DFT results

Calculations on Li2MgCdN2 (space group R3m) with r2SCANh yield a computed smallest direct gap of 1.470 eV.